Computed values

* amorphous indium-zinc oxide (1:5 In:Zn), O vacancy holding one H (charge 0; as H on metal; the missing O was bonded to 1 In and 2 Zn; nearest metals In at 1.7 Å, Zn at 2.2 Å, Zn at 2.5 Å, Zn at 2.6 Å and Zn at 3.1 Å): LAK on r2SCAN geometries (remark: not checked against measurements; a learned potential made the glass; this form is never the stable one in HSE06) overall ESR hyperfine broadening from In, Ga and H nuclei (standard deviation σ) 468.0 mT, rms EPR linewidth ΔB_rms (whole pattern, In, Ga and H hyperfine structure, top-contributing nucleus left out) 2.2 mT, normalized participation ratio of the spin density (~150-atom cell) 0.043
* interstitial oxygen in low-density amorphous InGaZnO4 (4.75 g/cm³), peroxide site, bond lengths at q = 0: O(1)–Ga 1.91 Å, O(1)–In 2.21 Å, O(2)–Zn 2.06 Å, O(2)–In 2.22 Å: r2SCAN (remark: a learned potential made the glass; not checked against measurements, and a related check on crystals missed; one site in one model) transition level (0/−2) above Ev 0.08 eV
* a-SiO2 with a surface OH coverage of 4.1 per nm², reaction O-H* + Zr(NMe2)4 → O-Zr(NMe2)3* + HNMe2 (Zr(NMe2)4 = tetrakis(dimethylamido)zirconium) at a full inhibitor layer of acetic acid (bound by AcOH + OH* → C2H3O2* + H2O; 3.4 per nm²), surface cell area 1.45 nm²: r2SCAN+rVV10 (remark: not checked against measurements; one patch of a glass that a learned potential made; the slab has a lower form) ΔE_rxn (separated reactants → adsorbed products) -1.39 eV, overall reaction energy, separated reactants to separated products -1.14 eV
* transfer of one chlorine atom from adsorbed MoO2(NH)Cl to the Mo/N-terminated β-Mo2N(001) surface to leave adsorbed MoO2(NH): harmonic transition-state theory on RPBE//rev-vdW-DF2 (remark: the program warned about an electronic state) log10(k1/s⁻¹), forward step, T = 200 °C 11.1, log10(k1/s⁻¹), forward step, T = 300 °C 11.4, log10(k1/s⁻¹), forward step, T = 400 °C 11.7, log10(k_rev/s⁻¹) at 300 °C, per site at unit coverages 11.3
* freestanding (101)-oriented tetragonal HfO2 (P42/nmc) thin film with a thickness of 6 cation layers, indexing cell 3.6 × 3.6 × 5.2 Å, adsorbates: none, defects per 45 Å² cell: 1 Ba_Hf and 1 V_O, dopant location: middle layers: one-shot HSE06 on r2SCAN+rVV10 orbitals and geometries (remark: not checked against measurements; includes the doped film's leaving its phase) solution energy (taking up rock-salt BaO and giving off monoclinic HfO2) -0.219 eV per Ba
* *Rh(C2H5)F5 → *Rh(C2H4)F5 + *H over Rh(111): harmonic transition-state theory on optB88-vdW//rev-vdW-DF2 (remark: the same calculation in rev-vdW-DF2 missed its lab check on barriers; further bonds break past the saddle) log10(k1/s⁻¹), forward step, T = 200 °C 3.2, log10(k1/s⁻¹), forward step, T = 300 °C 4.8, log10(k1/s⁻¹), forward step, T = 400 °C 6.0, log10(k_rev/s⁻¹) at 300 °C, per site at unit coverages 2.6
* Pca2₁ HfO2 with 9.38% Pb on cation sites, compensated by vacancies on 4.69% of O sites, zero pressure, one Hf29Pb3O61 SQS: LDA (remark: not checked against measurements) cell length a 5.227 Å, b 4.968 Å, c-axis length 5.060 Å
* Ga dangling bond back-bonded to three N atoms near the interface of SiO2 on the polar faces of Al0.25Ga0.75N, 0.6 Å into the Al0.25Ga0.75N from interface 1, the metal face, (0001), of Al0.25Ga0.75N against SiO2, total charge 0, reaction: among the atoms of Ga• + HF, a step that breaks O-H and forms O-H: r2SCAN + harmonic transition-state theory (remark: one path at one site in one model; a more direct path may be much lower; more than one step, with one saddle converged; only H's modes are counted; no tunnelling; not checked against measurements) hydrogen-to-deuterium isotope effect on the backward reaction rate at 125 °C 5.0, hydrogen-to-deuterium isotope effect on the backward reaction rate at 400 °C 2.6
* wurtzite AlN co-doped with Ca (16.7% of cation sites) and Ti (16.7% of cation sites), (0001) layer biaxially strained by -3%, one Al32Ca8Ti8N48 quasirandom cell, no configurational averaging: HSE06 on r2SCAN+rVV10 geometries (remark: this method missed its lab check) theoretical energy band gap (counting any defect levels) 2.44 eV
* gaseous ZrI⁺, cation of: zirconium monoiodide: ωB97M-V//ωB97X-D3(BJ) 2S+1 (ground state) 3
* ferroelectric orthorhombic HfO2, vacancy-hydrogen pair (v_O–H_i), charge +1, at a 3-fold site of O, C1 symmetry, local vibrational mode: the highest of 3: PBEsol at r2SCAN's lattice (remark: the H fills the vacancy) harmonic wavenumber ν̃ 1273 cm-1
* Al(111) at a terrace loading of 3.6 F/nm², etch step *AlF2 + *F → AlF3(g) (the Al is an adatom, and takes F from the terrace), 1.10 nm² supercell: RPBE//r2SCAN+rVV10 (remark: not checked against measurements) ΔE_rxn (to separated products) -0.04 eV, reaction energy excluding product desorption -0.49 eV, energy of the desorbed gaseous product relative to its adsorbed state 0.45 eV, ΔEr to the lowest-energy adsorbed product found -0.85 eV, energy cost of releasing the gaseous product from its lowest adsorbed form found 0.82 eV
* bare Mo(110) surface, Mo(CO)6 adsorbed on a full inhibitor layer of C6H6 (bound by C6H6 → C6H5* + ½ H2; 2.6 per nm²), surface cell area 1.54 nm²: transition-state theory on r2SCAN+rVV10 (remark: not checked against measurements; it binds more strongly between the inhibitors; with estimated vibrations) Arrhenius activation energy of molecular desorption at 250 °C 0.45 eV, log10 of the desorption prefactor of the molecularly adsorbed species in s⁻¹ at 250 °C 16.4, log10 of the rate constant for non-dissociative desorption in s⁻¹ at 150 °C 11.0, log10 of the rate constant for non-dissociative desorption in s⁻¹ at 250 °C 12.1, log10 of the rate constant for non-dissociative desorption in s⁻¹ at 350 °C 12.7
* F–Si(100)(2×1) with one Si–F bond per dimer atom, surface Si atom (bonded to F and 2 Si, and to C of the adsorbate; 1.4 Å below the adsorbate-free surface's top heavy atom) beside reacted pyridine (inserted into a surface Si-Si bond), adsorbate coverage of 0.85 per nm²: r2SCAN ΔSCF on r2SCAN+rVV10 geometries (remark: other products may be lower) Si 2p3/2 XPS binding energy referred to the vacuum level of the surface before adsorption and calibrated to a single measured peak 106.61 eV, silicon 2p3/2 core-electron binding energy shift (ΔCEBE) from the same level in the substrate 1.07 eV, initial-state term of ΔEB(Si 2p3/2) relative to the substrate line 0.57 eV, Si 2p3/2 core-level shift from the substrate line (final-state part only) 0.50 eV
* step c-[CH(SiH2)CHCHCHCH](ad) → c-[CH(SiH)CHCHCHCH](ad) + H(ad) on the Si-terminated (011) facet of IrSi (b < a < c): harmonic transition-state theory on RPBE//rev-vdW-DF2 log10(k1/s⁻¹), forward step, T = 200 °C 12.4, log10(k1/s⁻¹), forward step, T = 300 °C 12.6, log10(k1/s⁻¹), forward step, T = 400 °C 12.8, log10(k_rev/s⁻¹) at 300 °C, per site at unit coverages 11.8
* amorphous indium-zinc oxide (2:1 In:Zn), Zn atom (neighbours O at 1.85, 1.92, 2.01 and 2.48 Å; nearest metal Zn at 2.98 Å; 1.92 Å from the defect) at an O vacancy (charge +2; the missing O was bonded to 3 In and 1 Zn; nearest metals Zn at 1.9 Å, In at 2.3 Å, In at 2.6 Å, In at 2.7 Å and In at 3.2 Å): HSE06 ΔSCF on r2SCAN geometries (remark: not checked against measurements; a learned potential made the glass; without the cell's charged background, about 0.2 eV higher per unit of positive charge) Zn 2p core-level binding energy shift relative to the Zn average in the defect-free film 0.58 eV